Calculated properties

a-InGaO (In:Ga = 1:5), O atom (bonded to 1 In and 2 Ga; to 2 In and 2 Ga without the defect; 3.89 Å from the defect) at an O vacancy (charge +2; the missing O was bonded to 1 In and 3 Ga; nearest metals In at 2.0 Å, Ga at 2.2 Å, Ga at 2.4 Å, Ga at 2.8 Å and Ga at 3.3 Å) | LAK on r2SCAN geometries (remark: such values missed their lab check; a learned potential made the glass; includes a lasting rearrangement of the glass) | electric quadrupole coupling constant C_Q of the O-17 nucleus 4.39 MHz
a-In–Ga–Zn–O with cation ratio In:Ga:Zn = 2:1:1, O atom (bonded to 1 In, 1 Ga and 1 Zn; to 2 In, 1 Ga and 1 Zn without the defect; 3.42 Å from the defect) at an O vacancy holding one H (charge -1; as H on metal; the missing O was bonded to 1 In, 1 Ga and 1 Zn; nearest metals In at 2.2 Å, In at 2.6 Å, Ga at 3.3 Å, Zn at 3.6 Å and Ga at 3.8 Å) | r2SCAN (remark: such values missed their lab check; a learned potential made the glass; it may ionize in a larger cell; metals trap two of the electrons, and in HSE06 such forms are almost never as stable as charge +1; includes a lasting rearrangement of the glass) | electric quadrupole coupling constant C_Q of the O-17 nucleus 3.38 MHz | asymmetry parameter of the nuclear quadrupole interaction 0.28
amorphous InGaZnO4, O atom (of a hydroxyl; neighbours Ga at 2.01 Å (which has 5 O), Zn at 2.01 Å (4 O), Zn at 2.10 Å (5 O); H at 0.971 Å; 0.97 Å from the defect) at interstitial H (charge +1; as a hydroxyl; nearest metals Ga at 2.4 Å, Zn at 2.4 Å, Zn at 2.5 Å, Zn at 2.8 Å and Ga at 2.9 Å) | LAK on r2SCAN geometries (remark: such values missed their lab check; a learned potential made the glass) | electric quadrupole coupling constant C_Q of the O-17 nucleus -6.55 MHz | asymmetry parameter of the nuclear quadrupole interaction 0.54
a-In–Ga–Zn–O with cation ratio In:Ga:Zn = 1:2:1, O atom (bonded to 3 Ga; to 2 Ga and 1 Zn without the defect; 2.80 Å from the defect) at interstitial H (charge -1; as H on metal; nearest metals Zn at 1.5 Å, Ga at 2.1 Å, In at 3.3 Å, Zn at 3.4 Å and Ga at 3.5 Å) | r2SCAN (remark: such values missed their lab check; a learned potential made the glass; usually not the lowest form at this charge; includes a lasting rearrangement of the glass) | electric quadrupole coupling constant C_Q of the O-17 nucleus 5.11 MHz | asymmetry parameter of the nuclear quadrupole interaction 0.88
a-InGaO (In:Ga = 2:1), O atom (bonded to 4 In; 2.94 Å from the defect) at an O vacancy holding two H (charge +2; as one H on metal and a hydroxyl; the missing O was bonded to 4 In; nearest metals In at 2.1 Å, In at 2.2 Å, In at 2.3 Å, In at 2.6 Å and In at 3.6 Å) | HSE06 on r2SCAN geometries (remark: such values missed their lab check; a learned potential made the glass; the sign means little, as η is near 1) | electric quadrupole coupling constant C_Q of the O-17 nucleus -1.83 MHz
a-GaZnO (Ga:Zn = 5:1), O atom (bonded to 3 Ga at 1.85 to 1.99 Å) (the higher in coupling of 2 such), non-defective cell, melt-quench realization 1 | r2SCAN (remark: such values missed their lab check; a learned potential made the glass) | electric quadrupole coupling constant C_Q of the O-17 nucleus 5.85 MHz | asymmetry parameter of the nuclear quadrupole interaction 0.52
amorphous In-Ga-Zn oxide (In:Ga:Zn = 1:1:2), O atom (bonded to 1 In, 1 Ga and 2 Zn at 1.81 to 2.19 Å), defect-free, quenched sample 1 | HSE06 on r2SCAN geometries (remark: such values missed their lab check; a learned potential made the glass) | electric quadrupole coupling constant C_Q of the O-17 nucleus -2.31 MHz
amorphous In-Ga-Zn oxide (In:Ga:Zn = 10:1:1), O atom (bonded to 3 In; to 4 In without the defect; 3.00 Å from the defect) at an O vacancy (charge +2; the missing O was bonded to 2 In and 1 Ga; nearest metals In at 2.0 Å, In at 2.2 Å, Ga at 2.3 Å, In at 3.6 Å and Zn at 3.8 Å) | HSE06 on r2SCAN geometries (remark: such values missed their lab check; a learned potential made the glass; includes a lasting rearrangement of the glass) | electric quadrupole coupling constant C_Q of the O-17 nucleus 5.50 MHz
a-InGaO (In:Ga = 3:1), O atom (bonded to 3 In; 2.93 Å from the defect) at an O vacancy holding one H (charge +1; as H on metal; the missing O was bonded to 4 In; nearest metals In at 2.0 Å, In at 2.4 Å, In at 2.5 Å, In at 2.6 Å and In at 3.2 Å) | r2SCAN (remark: such values missed their lab check; a learned potential made the glass) | electric quadrupole coupling constant C_Q of the O-17 nucleus 5.40 MHz | asymmetry parameter of the nuclear quadrupole interaction 0.27
amorphous In-Ga-Zn oxide (In:Ga:Zn = 1:4:1), O atom (bonded to 4 Ga; 3.94 Å from the defect) at an O vacancy holding one H (charge -1; as H on metal; the missing O was bonded to 3 Ga; nearest metals Ga at 1.5 Å, Ga at 1.6 Å, Ga at 2.1 Å, Ga at 2.7 Å and Ga at 3.4 Å) | HSE06 on r2SCAN geometries (remark: such values missed their lab check; a learned potential made the glass; metals trap two of the electrons, and in HSE06 such forms are almost never as stable as charge +1) | electric quadrupole coupling constant C_Q of the O-17 nucleus 4.45 MHz
a-In–Ga–Zn–O with cation ratio In:Ga:Zn = 3:1:2, O atom (bonded to 2 In and 2 Zn; 3.28 Å from the defect) at interstitial H (charge +1; as a hydroxyl; nearest metals In at 2.6 Å, In at 2.7 Å, In at 2.7 Å, Zn at 2.9 Å and Ga at 3.0 Å) | LAK on r2SCAN geometries (remark: such values missed their lab check; a learned potential made the glass; the structure isn't a minimum in HSE06; the sign means little, as η is near 1) | electric quadrupole coupling constant C_Q of the O-17 nucleus -1.48 MHz
a-GaZnO (Ga:Zn = 2:1), O atom (bonded to 3 Ga at 1.83 to 1.89 Å), non-defective cell, melt-quench realization 2 | r2SCAN (remark: such values missed their lab check; a learned potential made the glass) | electric quadrupole coupling constant C_Q of the O-17 nucleus 5.17 MHz | asymmetry parameter of the nuclear quadrupole interaction 0.42